Simulation summary

Compound, Symmetry, Case, Functional, Remark, Result, experimental value
AcGaF6, R-3m, "(11-20) surface plane, thickness t = 7.1 Å", HISS, -, theoretical smallest direct gap 9.623 eV, -
mercury(II) selenide, Pnma, "2D form, number of layers: 2", HISS, -, theoretical smallest direct gap 1.584 eV; hole mass (harmonic mean over directions) 0.239 m_e, bulk HgSe (F-43m): band gap = 0.0 eV (zero-gap material)
rubidium calcium trichloride, R3c, "(11-20) surface plane, thickness t = 11.3 Å", r2SCAN, -, theoretical smallest direct gap 5.567 eV, -
CaYCuTe3, P2_1/m, "(010) surface plane, thickness t = 6.3 Å", HSE06, -, theoretical smallest direct gap 0.983 eV, -
Zn2Ge3O8, C2/m, -, GW (G0W0 from PBE), -, theoretical smallest direct gap 4.358 eV, -
antifluorite rubidium(I) oxide, -, -, HSE06, -, theoretical smallest direct gap 3.296 eV, -
RbAuSeS2, C2/c, "(010) surface, 12.4 Å film", sX-LDA, -, theoretical smallest direct gap 2.293 eV, -
WMoS3Se, Pmc21, "sheet, 1 layer", r2SCAN+D3(BJ), -, theoretical smallest direct gap 1.815 eV, -
Pt4S3Se3Te2, Cm, "2D form, 1 ML", HISS+SOC, -, theoretical smallest direct gap 0.937 eV, -
Rb4KH5, R-3m, "(11-20) surface plane, thickness t = 8.3 Å", SCAN, -, theoretical smallest direct gap 2.958 eV, -
CaYSe2F, P4/nmm, "(100) surface plane, thickness t = 5.9 Å", HSE06, doubtful: the cell's symmetry or starting geometry may have kept it from a lower structure, theoretical smallest direct gap 0.315 eV, -
KCuCl2, -, "(11-20) thin film, roughly 10 angstroms thick, using the ordered phase's crystallographic axes, outermost potassium atoms replaced by sodium", PBEsol, -, theoretical smallest direct gap 3.065 eV, -
Cs2AgIrCl6, Fm-3m, "(110) surface plane, thickness t = 7.1 Å", sX-LDA, -, theoretical smallest direct gap 2.264 eV, -
CsRbLa2O4, P-6m2, "(11-20) surface, 5.6 Å film", HSEsol, -, theoretical smallest direct gap 2.357 eV, -
Ag2GaBO4, I-4, "(100) surface plane, thickness t = 12.1 Å", HSE03, -, theoretical smallest direct gap 2.065 eV, -
HfTe4, P4/mcc, "(110) surface, 9.2 Å film", HSE06, -, theoretical smallest direct gap 0.699 eV, -